First-principles data

compound; space group; theory; shear modulus μ [GPa]; elastic modulus (E) [GPa]
MgCdTe2; P-4m2; r2SCAN+rVV10; 13; 36